Relaxed structures from a DFT study of interstitial O near the interface of HfO2/SiO2 on Si(110)

They can include metastable forms and reference structures, such as a clean host or a free molecule. Learned potentials proposed many of the starting structures, and made any amorphous part.

A periodic cell (H8Hf68O261Si244), relaxed in HSE06:
581
Lattice="10.8885 11.549 0 -10.8885 11.549 0 -0.6497 0.8591 35.8661" pbc="T T T"
Si 2.394 5.859 0.185
Si 2.394 17.407 0.19
Si -2.874 6.003 0.296
Si 1.17 7.912 0.328
Si -4.182 7.978 0.273
Si 6.709 7.978 0.276
Si -8.347 9.863 0.258
Si 2.543 9.863 0.254
Si -2.991 10.041 0.344
Si -2.872 17.551 0.298
Si 1.171 19.461 0.334
Si 7.898 10.041 0.35
Si -4.128 15.514 0.366
Si 6.761 15.514 0.366
Si -4.392 11.933 0.533
Si 6.496 11.934 0.536
Si -2.784 13.6 0.528
Si 8.104 13.6 0.531
Si -8.304 13.689 0.477
Si 2.586 13.688 0.479
Si 1.106 3.945 0.55
Si -9.656 11.776 0.573
Si 1.232 11.776 0.568
Si 1.107 15.493 0.555
Si 3.922 5.967 2.088
Si 3.922 17.515 2.093
Si -5.589 7.911 2.192
Si 5.301 7.91 2.194
Si -7.006 9.802 2.232
Si 3.884 9.801 2.229
Si -1.556 5.984 2.285
Si -0.173 7.922 2.29
Si -1.564 9.858 2.272
Si -5.542 15.621 2.282
Si 5.347 15.62 2.283
Si -1.555 17.532 2.287
Si -0.173 19.47 2.296
Si -1.565 21.407 2.28
Si -1.453 2.101 2.432
Si -5.714 11.758 2.407
Si 5.175 11.757 2.412
Si -1.453 13.65 2.429
Si -6.962 13.731 2.385
Si 3.928 13.73 2.387
Si -0.125 0.174 2.463
Si -0.2 4.061 2.453
Si -0.125 11.723 2.457
Si -0.198 15.608 2.458
Si 2.584 5.993 4.114
Si 2.585 17.54 4.12
Si -2.889 6.002 4.215
Si -4.279 7.899 4.167
Si 1.184 7.897 4.211
Si 6.612 7.897 4.17
Si -8.327 9.799 4.205
Si -2.902 9.814 4.21
Si 2.563 9.799 4.201
Si 7.988 9.812 4.22
Si -4.256 11.739 4.245
Si -4.235 15.625 4.231
Si 6.655 15.625 4.232
Si -2.887 17.549 4.217
Si 1.185 19.446 4.218
Si 1.201 4.095 4.309
Si -9.648 11.738 4.317
Si 1.243 11.738 4.309
Si 6.634 11.737 4.253
Si -8.356 13.712 4.27
Si -2.912 13.673 4.262
Si 2.537 13.71 4.274
Si 7.976 13.671 4.264
Si 1.203 15.642 4.315
Si -1.536 5.995 6.139
Si 3.908 5.985 6.09
Si -5.619 7.897 6.099
Si -0.156 7.901 6.147
Si 5.275 7.897 6.104
Si -6.964 9.819 6.134
Si -1.537 9.817 6.139
Si 3.93 9.819 6.128
Si -5.62 11.754 6.146
Si -5.614 15.616 6.133
Si 5.279 15.616 6.136
Si -1.53 17.543 6.14
Si 3.908 17.532 6.097
Si -1.531 2.131 6.181
Si -0.18 4.07 6.214
Si -0.175 11.748 6.159
Si 10.711 11.745 6.171
Si 5.275 11.752 6.16
Si -6.967 13.689 6.156
Si -1.529 13.683 6.179
Si 3.93 13.689 6.16
Si -0.171 15.62 6.225
Si -0.153 19.448 6.156
Si -1.537 21.362 6.154
Si -2.911 5.992 8.038
Si 2.558 5.965 8.047
Si -4.289 7.898 8.027
Si 6.603 7.897 8.037
Si -9.686 11.744 8.05
Si 1.22 11.752 8.026
Si -4.252 15.616 8.049
Si -2.903 17.544 8.037
Si 1.194 4.052 8.127
Si 1.223 7.913 8.054
Si -8.319 9.83 8.07
Si -2.925 9.818 8.053
Si 2.579 9.834 8.062
Si 7.976 9.815 8.08
Si -4.268 11.76 8.061
Si 6.631 11.756 8.079
Si -8.333 13.682 8.07
Si -2.9 13.688 8.102
Si 2.571 13.685 8.076
Si 7.995 13.683 8.109
Si 1.204 15.604 8.145
Si 6.634 15.605 8.058
Si 2.571 17.519 8.066
Si 1.221 19.457 8.068
Si -1.483 6.008 9.894
Si -5.655 7.897 9.946
Si 5.207 7.875 9.937
Si -0.206 11.742 9.856
Si -1.486 17.552 9.903
Si -0.201 23.283 9.907
Si -1.492 2.131 10.02
Si 3.885 5.928 10.007
Si -0.151 7.93 9.952
Si -6.996 9.834 10.035
Si -1.547 9.828 9.959
Si 3.908 9.84 10.025
Si -5.637 11.762 9.969
Si 5.282 11.759 10.003
Si -6.984 13.715 9.994
Si -1.498 13.683 10.009
Si 3.898 13.688 10.021
Si -5.581 15.597 9.984
Si 5.303 15.585 9.997
Si 3.912 17.485 10.024
Si -0.146 19.467 9.976
Si -1.552 21.358 10.008
Si -0.176 4.081 10.055
Si -0.171 15.628 10.072
Si -9.701 11.795 11.743
Si 1.106 11.751 11.737
Si -2.812 6.01 11.781
Si 6.622 7.833 11.781
Si -4.195 7.887 11.765
Si -4.233 11.776 11.836
Si 2.367 13.725 11.838
Si -8.482 13.78 11.821
Si -4.05 15.571 11.793
Si 6.848 15.578 11.792
Si -2.825 17.541 11.783
Si 1.232 7.888 11.853
Si 7.955 9.741 11.932
Si -2.869 9.835 11.915
Si 2.497 9.866 11.939
Si 6.683 11.761 11.893
Si 1.238 19.413 11.882
Si 2.515 5.95 11.959
Si -8.379 9.853 11.982
Si -2.796 13.609 11.971
Si 8.109 13.624 11.989
Si 2.547 17.492 11.978
Si 1.004 4.095 12.107
Si 1.028 15.62 12.121
Si -5.523 15.672 13.525
Si 5.368 15.656 13.515
Si -5.74 11.991 13.593
Si 5.142 11.987 13.62
Si -7.044 13.907 13.599
Si 3.833 13.899 13.585
Si -5.505 8.008 13.668
Si 5.285 8.002 13.678
Si -6.784 9.925 13.735
Si 4.043 9.947 13.725
Si -0.144 11.722 13.685
Si -10.854 12.083 13.711
Si 4.019 5.998 13.78
Si -1.628 6.09 13.784
Si -0.085 7.839 13.756
Si -1.415 9.72 13.812
Si -1.624 17.463 13.777
Si 4.07 17.559 13.79
Si -0.055 19.2 13.796
Si -1.576 20.928 13.856
Si -1.665 2.071 14.12
Si -0.466 4.12 14.137
Si -1.685 13.43 14.099
Si -0.453 15.493 14.135
O -0.915 22.378 14.094
O 1.209 11.861 14.669
O -9.543 12.114 14.724
H -5.007 12.238 14.836
H -2.613 6.29 14.882
H 5.798 12.217 14.912
H -2.604 17.684 14.874
O -4.541 8.334 14.956
O 6.156 8.315 15.03
O -7.578 14.34 15.129
O 3.287 14.342 15.11
O 0.808 7.835 15.168
O -2.154 9.357 15.247
O 5.631 15.507 15.181
O -5.258 15.553 15.194
O 0.859 19.218 15.196
O 3.472 5.476 15.275
O 3.759 9.763 15.346
O 3.513 17.031 15.281
O -2.26 20.495 15.276
O -7.023 9.698 15.359
O -2.654 13.01 15.391
O 8.298 13.068 15.399
O 0.272 4.312 15.625
O 0.216 15.758 15.647
Si -6.782 15.603 15.839
Si 4.109 15.585 15.829
Si -3.618 9.232 15.924
Si 7.177 9.153 15.948
O 6.972 10.766 16.004
O -4.057 10.786 16.118
Si -9.556 11.538 16.224
Si 1.212 11.548 16.241
O 0.607 21.652 16.16
O 0.386 10.166 16.387
Si 0.991 20.132 16.515
Si 0.884 8.637 16.558
Si -3.28 12.129 16.625
Si 7.678 12.118 16.588
Si -7.412 9.884 16.894
Si 3.39 9.926 16.889
O -8.129 11.338 16.943
O 2.641 11.364 16.956
O 0.468 12.722 16.998
O -10.393 12.53 17.127
Si -0.105 4.514 17.172
O 2.376 8.688 17.18
Si -0.155 16.05 17.181
O 2.469 20.18 17.176
O -3.677 8.484 17.338
O -1.504 16.94 17.341
O -1.474 5.369 17.356
O 7.042 8.52 17.404
O -6.842 15.492 17.428
O 4.051 15.465 17.416
O 6.568 12.911 17.5
O -4.351 12.973 17.524
O -2.108 11.646 17.634
O 8.818 11.624 17.63
O -0.081 8.024 17.67
O -0.037 19.684 17.654
O -0.42 3.139 17.947
O 1.072 5.257 17.995
O -0.487 14.729 18.044
O 1.037 16.816 17.967
O -6.333 9.889 18.101
O 4.482 9.93 18.079
Si 0.491 1.91 18.413
Si 0.46 13.487 18.395
O -3.83 5.877 18.63
Si -2.242 5.739 18.704
Si -2.245 17.333 18.7
O -3.834 17.459 18.658
O -8.94 13.851 19.008
O 1.92 13.866 18.998
Si 6.525 13.336 19.076
Si -4.365 13.357 19.107
O -1.889 18.911 19.117
O -1.906 7.313 19.168
Hf -4.026 7.929 19.165
Si -0.414 8 19.229
Hf -4.038 19.502 19.235
Si -0.39 19.589 19.202
O -3.569 14.718 19.344
O 7.294 14.715 19.304
Hf -7.23 15.267 19.343
Hf 3.653 15.259 19.33
Hf -1.772 11.13 19.487
Hf 9.14 11.153 19.498
Si 1.252 5.547 19.599
Si 4.227 9.493 19.639
O -0.113 12.561 19.631
Si 1.245 17.106 19.569
O -0.125 1.073 19.692
O -6.1 7.9 19.673
O 4.761 7.914 19.672
Si -6.65 9.474 19.657
O -5.872 13.616 19.745
O 5.017 13.589 19.721
O 2.834 5.575 19.845
O 2.831 17.111 19.796
O -3.176 9.62 19.874
O 7.76 9.633 19.898
O 0.602 18.559 19.939
O 0.591 6.989 19.975
O -0.517 9.438 19.96
O -3.626 12.161 19.964
O 7.287 12.172 19.961
O -0.491 21.009 19.972
O -1.894 4.961 20.079
O -8.141 9.799 20.124
O 2.748 9.812 20.145
O -1.896 16.571 20.085
O 0.573 4.37 20.464
O 0.566 15.954 20.465
O -5.866 16.336 20.495
O 5.015 16.322 20.499
Hf -3.896 4.537 20.709
O -5.653 10.123 20.745
O 5.278 10.131 20.682
Hf -3.889 16.111 20.716
O -4.182 6.707 21.004
O -4.201 18.275 21.027
Hf -9.27 13.022 21.08
Hf 1.616 12.996 21.057
O -7.88 14.506 21.131
O 3.004 14.483 21.111
Hf 4.473 6.639 21.414
Hf 4.503 18.19 21.42
O -1.854 11.289 21.525
O 9.044 11.291 21.542
Hf -3.972 10.762 21.601
Hf 6.933 10.769 21.596
O -7.707 12.036 21.796
O 3.177 12.023 21.796
Hf -0.793 4.64 21.92
Hf -0.792 16.239 21.919
O 3.079 7.964 22.029
O -10.153 11.207 21.992
O 0.72 11.193 21.979
Hf 4.595 13.642 21.961
Hf -6.29 13.657 21.979
O 6.398 14.597 22.049
O 3.106 19.518 22.025
O -1.34 7.457 22.095
Hf -8.392 10.001 22.134
O -4.496 14.62 22.059
O -1.351 18.99 22.099
Hf -0.897 9.44 22.233
Hf 2.479 9.991 22.151
Hf -0.894 20.976 22.227
O -2.807 5.02 22.507
O -2.818 16.585 22.519
O -3.094 9.209 22.594
O -5.225 12.011 22.626
O 5.659 11.999 22.62
O -3.097 20.758 22.6
O -1.444 2.866 22.7
O -1.432 14.454 22.699
O 1.014 2.169 22.828
O 3.394 5.576 22.794
Hf -3.145 7.115 22.801
O 1.019 13.699 22.806
O 3.404 17.127 22.788
Hf -3.162 18.673 22.825
O 0.955 20.33 22.927
O 0.509 5.546 22.982
O 0.942 8.781 22.954
O 0.528 17.111 22.986
O -5.272 7.393 23.097
O 5.598 7.395 23.108
Hf -0.753 12.439 23.229
Hf 10.144 12.42 23.238
Hf 1.793 18.533 23.449
Hf 1.774 6.972 23.454
O -7.127 14.442 23.721
O 3.762 14.436 23.703
Hf 7.575 14.439 23.748
Hf -3.308 14.468 23.748
O -7.099 10.018 23.758
O 3.781 10.014 23.761
O -1.098 10.506 23.89
O -2.654 12.545 23.87
O 8.233 12.511 23.885
O -1.085 22.032 23.891
O 5.98 16.223 24.445
O -4.909 16.235 24.458
Hf -6.875 16.39 24.533
Hf 4.016 16.38 24.522
Hf -6.003 8.489 24.614
Hf 4.873 8.485 24.625
O -4.604 10.125 24.628
O 6.276 10.117 24.632
Hf -5.92 11.678 24.574
Hf 4.964 11.67 24.57
O -2.552 6.701 24.744
Hf -8.976 13.846 24.738
Hf 1.912 13.843 24.724
O 3.328 7.104 24.835
O -4.832 13.419 24.805
O 6.053 13.409 24.801
O -2.555 18.261 24.759
O 3.342 18.659 24.832
O -10.685 12.696 25.009
O 0.196 12.71 25
O 3.128 12.325 25.249
O 2.091 4.277 25.268
O -7.757 12.326 25.257
O 2.094 15.822 25.259
O 0.688 6.794 25.361
Hf -2.613 10.529 25.409
Hf 8.276 10.531 25.405
O 0.696 18.352 25.362
O -2.941 3.507 25.644
O -2.94 15.07 25.653
Hf -3.742 5.435 26.007
O -5.02 7.079 25.994
O -1.212 9.183 25.979
Hf -3.742 16.992 26.024
O -5.028 18.632 26.005
O -1.209 20.738 25.992
Hf -1.093 7.312 26.114
Hf -1.086 18.867 26.121
O -1.987 12.016 26.463
O 8.904 12.011 26.469
O -6.381 9.223 26.586
O 4.497 9.224 26.597
O -5.643 11.801 26.634
O 5.24 11.8 26.632
O 3.899 16.955 26.647
O 3.896 5.41 26.657
Hf -4.444 13.892 26.746
Hf 6.441 13.884 26.744
Hf 1.756 5.674 26.805
Hf 1.761 17.221 26.797
O -9.284 13.601 26.886
O 1.603 13.601 26.878
Hf -10.982 12.069 27.05
Hf -0.094 12.076 27.043
O -3.527 9.86 27.084
O 7.356 9.863 27.078
O -6.477 14.11 27.212
O 4.409 14.108 27.207
O -2.306 6.123 27.323
O -2.302 17.681 27.332
O -9.15 10.833 27.375
O 1.732 10.834 27.369
Hf -7.638 12.35 27.411
Hf 3.247 12.348 27.406
O -4.655 15.819 27.418
O 6.234 15.813 27.407
Hf -6.43 7.332 27.452
Hf 4.454 7.335 27.465
O 0.146 4.677 27.576
O 2.44 7.539 27.609
O 0.15 16.231 27.572
O 2.446 19.086 27.605
Hf -5.181 10.206 27.912
Hf 5.707 10.206 27.913
O -0.134 7.42 27.98
O -0.128 18.972 27.987
Hf 1.115 9.039 28.271
Hf 1.123 20.587 28.274
Hf -6.488 15.734 28.43
Hf 4.404 15.734 28.425
O -0.421 1.761 28.479
O 2.46 4.554 28.475
O -0.494 10.462 28.483
O -4.051 13.159 28.508
O 6.834 13.158 28.507
O -0.422 13.315 28.473
O 2.465 16.103 28.468
O -0.488 22.006 28.49
Hf 1.038 3.048 28.702
Hf 1.04 14.6 28.696
O -5.558 8.503 28.932
O 5.338 8.504 28.938
Hf -1.121 5.675 28.982
O -6.602 11.435 29.014
O 4.281 11.434 29.01
Hf -1.115 17.228 28.986
O -5.987 17.613 29.035
O 4.908 17.612 29.024
O -8.256 13.382 29.267
O 2.63 13.382 29.261
O -2.635 4.623 29.733
O -2.831 11.291 29.691
O 8.06 11.291 29.687
O -2.629 16.175 29.733
Si -1.359 10.653 29.85
Si -1.359 22.199 29.853
Si -3.572 12.701 29.967
Si 7.315 12.699 29.967
O 0.19 4.341 30.137
O 1.744 8.96 30.074
O 0.197 15.89 30.136
O 1.75 20.507 30.078
O -6.209 14.844 30.328
O 4.678 14.842 30.325
O -1.627 9.187 30.371
O -1.637 20.734 30.372
O -1.165 6.747 30.645
Hf -5.529 7.228 30.631
Hf 5.36 7.228 30.639
Hf -6.785 12.688 30.59
Hf 4.101 12.686 30.585
O -2.555 13.746 30.632
O 8.33 13.744 30.633
O -1.161 18.296 30.65
O -0.45 11.505 30.872
O -4.86 12.457 30.901
O 6.025 12.452 30.898
O -0.452 23.048 30.878
O -3.667 7.586 31.017
O -3.666 19.128 31.029
Si -2.719 3.744 31.074
Si -2.716 15.295 31.074
Si -2.104 7.914 31.212
Si -2.104 19.461 31.217
O -6.896 8.393 31.386
O 3.988 8.394 31.384
Si 2.396 8.49 31.496
Si 2.401 20.039 31.5
O 0.427 2.322 31.656
Si 0.049 3.903 31.709
O 0.431 13.873 31.657
Si 0.053 15.453 31.708
Si -5.694 15.599 31.722
Si 5.191 15.598 31.72
O -6.046 17.146 31.708
O 4.841 17.146 31.7
O 1.788 7.05 31.916
O -4.098 15.452 31.882
O 6.787 15.45 31.883
O 1.793 18.6 31.922
O -1.502 4.085 32.111
O -7.592 11.785 32.133
O 3.294 11.783 32.128
Si -11.105 12.453 32.141
Si -0.216 12.455 32.138
O -1.498 15.635 32.11
O 1.098 4.669 32.665
O 1.996 9.521 32.659
O 1.1 16.219 32.666
O 2 21.071 32.662
O -1.913 8.319 32.766
O -6.459 14.668 32.831
O 4.427 14.669 32.831
O -1.908 19.87 32.77
O -1.602 12.661 32.939
O 9.287 12.66 32.944
Si -8.603 11.033 33.144
Si 2.283 11.032 33.14
O -10.021 11.794 33.121
O 0.865 11.792 33.119
Si 1.284 6.203 33.184
Si 1.286 17.753 33.188
O -0.183 6.625 33.679
O -0.18 18.175 33.684
Si -1.315 7.677 34.096
Si -1.312 19.226 34.1
O 2.267 6.418 34.476
Si -1.926 12.703 34.513
Si 8.962 12.702 34.517
Si -6.531 14.62 34.458
Si 4.357 14.621 34.459
O 2.268 17.966 34.482
O -8.143 10.936 34.708
O 2.745 10.935 34.703
O -2.469 6.888 34.902
H -5.731 8.805 34.947
O -2.716 11.337 34.906
O 8.173 11.337 34.912
O -2.741 14.043 34.935
O 8.147 14.043 34.938
O -8.073 14.627 34.941
O 2.817 14.63 34.943
O -2.469 18.436 34.903
O -0.635 8.832 35.005
H 5.16 8.805 34.95
O -5.851 13.253 35.013
O 5.036 13.254 35.016
O -5.77 15.967 34.965
O 5.119 15.968 34.965
O -0.635 20.379 35.012
O -0.512 1.251 35.249
O -0.511 12.8 35.243
H -0.488 4.628 35.279
H -0.488 16.177 35.285
